Computed values

SnMoS₂Se₂ in No. 187, +3% biaxial strain parallel to (0001) by rev-vdW-DF2 => E_strain 21.84 meV atom⁻¹, average in-plane stress (tensile positive) 5.295 GPa
TiGeO₄ in No. 65, +0.5% biaxial strain parallel to (010) by DFT (PBE) => E_strain 0.892 meV atom⁻¹, average in-plane stress (tensile positive) 2.833 GPa
Ga4Al2SbPAs4 in C2, -2% biaxial strain in the (001) plane by GFN1-xTB (tight binding) => E_strain 5.222 meV atom⁻¹, average in-plane stress (tensile positive) -1.821 GPa
AgCu2Sn in Fm-3m, +4.5% biaxial strain in the (111) plane, other dimensions held by PET-MAD-S 1.6 (machine-learned potential) => E_strain 43.36 meV atom⁻¹, average in-plane stress (tensile positive) 8.892 GPa